Simulation summary

Within r2SCAN meta-GGA, a neutral Ca vacancy in Ca2GeO4 [Pnma] (site 4a at 0 0 0, Ca-rich) is found to have an energy of formation of 10.38 eV.

The neutral K vacancy (V_K) in tetragonal FeK2P2O7 [P-421m, tetragonal] (μ_K at the K-rich limit) was studied in r2SCAN+U, where its energy of formation equals 4.21 eV.

Within r2SCAN meta-GGA, the neutral P vacancy (V_P) in monoclinic Sr3P14 [P21/c, monoclinic] (Wyckoff position 4e at (0.39, 0.68, 0.55), P-rich limit) is found to have an energy of formation of 1.36 eV.

Within r2SCAN meta-GGA, the neutral Ga vacancy (V_Ga) in orthorhombic Ga4CaBaO8 [Imm2, orthorhombic] (μ_Ga at the Ga-rich limit) is found to have an energy of formation of 9.11 eV.

The neutral Pd vacancy (V_Pd) in paolovite (SnPd2) (4c position, (x, y, z) = (0.17, 0.25, 0.56), palladium-rich environment) was studied in r2SCAN meta-GGA, where its energy of formation equals 0.89 eV.

Within r2SCAN meta-GGA, the neutral N vacancy (V_N) in inverse perovskite InTi3N (μ_N at the N-rich limit) is found to have an energy of formation of 3.99 eV.

The neutral Ge vacancy (V_Ge) in tetragonal Lu2Ge2O7 [P41212, tetragonal] (μ_Ge at the Ge-rich limit) was studied in r2SCAN meta-GGA, where its energy of formation equals 9.38 eV.

Within r2SCAN+rVV10, the neutral Ba vacancy (V_Ba) in orthorhombic Ba3SiI2 [Fddd, orthorhombic] (32h site at (0.11, 0.36, 0.22), Ba-rich conditions) is found to have an energy of formation of 2.80 eV.

Within r2SCAN meta-GGA, the neutral In vacancy (V_In) in rhombohedral In2Ag9Ca [R-3m, rhombohedral] (μ_In at the In-rich limit) is found to have an energy of formation of 0.96 eV.

The neutral N vacancy (V_N) in orthorhombic ZnGeN2 (Wyckoff 4a, (x, y, z) = (0.07, 0.61, 0.36), N-rich chemical potentials) was studied in r2SCAN meta-GGA, where its energy of formation equals 3.18 eV.

The neutral Fe vacancy (V_Fe) in tetragonal CoFe7 [I4/mmm, tetragonal] (Wyckoff 2a, (x, y, z) = (0, 0, 0), Fe-rich chemical potentials) was studied in r2SCAN meta-GGA, where its energy of formation equals 1.63 eV.

A neutral U vacancy in Ba2MgUO6 [Fm-3m] (U-rich) was studied in r2SCAN meta-GGA, where its energy of formation equals 18.97 eV.

The neutral Al vacancy (V_Al) in orthorhombic Al2Sr3Si2 [Immm, orthorhombic] (μ_Al at the Al-rich limit) was studied in r2SCAN meta-GGA, where its energy of formation equals 1.73 eV.

Within r2SCAN meta-GGA, the neutral Nb vacancy (V_Nb) in A15 SnNb3 [Pm-3n, cubic] (μ_Nb at the Nb-rich limit) is found to have an energy of formation of 2.04 eV.

The neutral Nb vacancy (V_Nb) in rhombohedral NbTaLi2O6 [R3, rhombohedral] (μ_Nb at the Nb-rich limit) was studied in r2SCAN meta-GGA, where its energy of formation equals 14.44 eV.

The neutral Ta vacancy (V_Ta) in tetragonal TaTiN2 [P4/mmm, tetragonal] (μ_Ta at the Ta-rich limit) was studied in r2SCAN meta-GGA (remark: Another defect let the crystal relax to a form that is 3 meV per atom lower, so the crystal may be unstable, though in a metal so small a gain may come from the sampling of k-points), where its energy of formation equals -0.40 eV.

The neutral Ga vacancy (V_Ga) in trigonal Al4Ga2O9 [P-3c1, trigonal] (μ_Ga at the Ga-rich limit) was studied in r2SCAN meta-GGA, where its energy of formation equals 9.90 eV.

Within r2SCAN+U, a neutral Fe vacancy in MgFeF4 [C2/c] (Fe-rich) is found to have an energy of formation of 3.18 eV.

The neutral La vacancy (V_La) in orthorhombic AlAgLa [Pnma, orthorhombic] (μ_La at the La-rich limit) was studied in r2SCAN meta-GGA, where its energy of formation equals 2.68 eV.

Within r2SCAN+U, the neutral O vacancy (V_O) in rhombohedral Ni3O8 [R-3, rhombohedral] (6c position, (x, y, z) = (0, 0, 0.09), oxygen-rich environment) is found to have an energy of formation of 1.07 eV.

A neutral S vacancy in Ba2HfS4 [I4/mmm] (site 4e at 0 0 0.16, S-rich) was studied in r2SCAN+rVV10, where its energy of formation equals 2.53 eV.

A neutral Ca vacancy in CaPtGa2 [Cmcm] (Ca-rich) was studied in r2SCAN meta-GGA, where its energy of formation equals 2.78 eV.

The neutral Sn vacancy (V_Sn) in Remeika phase Sn13Ir4Sr3 (Wyckoff 2a, (x, y, z) = (0, 0, 0), Sn-rich chemical potentials) was studied in r2SCAN meta-GGA (remark: Another defect let the crystal relax to a form that is 3 meV per atom lower, so the crystal may be unstable, though in a metal so small a gain may come from the sampling of k-points), where its energy of formation equals -0.02 eV.

The neutral H vacancy (V_H) in monoclinic YO2H (μ_H at the H-rich limit) was studied in r2SCAN meta-GGA, where its energy of formation equals 2.77 eV.